compound; space group; case; method; remark; result
SnMgO₂; Aem2; ultrathin sheet, 1 layer; rVV10; -; ionisation energy 5.26 eV
La₂YAlO₆; P2₁; -; RPBE; doubtful: it includes the strain energy of another functional's geometry; ΔE_mix vs. Cmc21 La₃AlO₆ and Cmc21 Y₃AlO₆ -1.342 meV per atom
Ti₃CN₂; I4/mmm; V_Ti[0] (next to 4 C and 2 N), 30-atom cell; optB88-vdW; -; electronic DOS in a window of about ±0.4 eV centered on the Fermi energy 0.321 states/eV per atom
TiWO₅; Pmm2; -; DFT-PBE; -; formation energy from the elements -2.40 eV per atom
In; I4/mmm; (101) surface, 8.3 Å film; DFT-PBE; -; electronic DOS in a window of about ±0.2 eV centered on the Fermi energy 0.508 states/eV per atom
Ga₂SeS; P3m1; ultrathin sheet, 4 layers; GLLB-SC; -; calculated band gap Eg 2.29 eV
AlN(110) surface; F4̄3m; 20.1 Å film; DFT-PBE; doubtful: it includes the strain energy of another functional's geometry; γ_surf 2.38 J/m²
orthorhombic NiGe; Pnma; (001) surface, 8.6 Å film; DFT-PBE; -; electronic DOS in a window of about ±0.2 eV centered on the Fermi energy 0.489 states/eV per atom
Hf2ZrSeS5; -; sheet; DFT (r2SCAN); doubtful: the cell and its end members may not have kept one structure; enthalpy of mixing from the two-dimensional end members Hf₂ZrSe₆ and Hf₂ZrS₆ of the same structure type -0.040 meV per atom
RuNiAgAl₂; I4mm; -; DFT-PBE; -; "cell parameter a 3.151 Å; unit-cell edge length c 14.40 Å"
AsPTe₃; C2/m; ultrathin sheet, 3 layers; HSE06@PBE; -; ionisation energy 4.67 eV
InAl2NP2; P3m1; (11-20) surface, 7.5 Å film; DFT (LDA); -; calculated minimum vertical band gap 1.155 eV
ZrMoS₄; Pmmn; -; DFT (LDA); -; formation energy from the elements -1.24 eV per atom
Cs₂CdHgCl₆; Fm3̄m; -; RPBE; doubtful: the cell and its end members may not have kept one structure; ΔE_mix vs. Pm3̄m CsCdCl₃ and Pm3̄m CsHgCl₃ 2.383 meV per atom
FeBC; P63mc; (10-10) surface, 4.7 Å film; DFT-PBEsol; doubtful: the cells may differ in a second way, such as a distortion that only some of them made, so their differences needn't come from the stated change; net spin moment 0.85 μB per atom
NaBiS2; R-3m; (11-20) surface, 8.0 Å film; revPBE+D3(BJ); -; ionisation energy 4.65 eV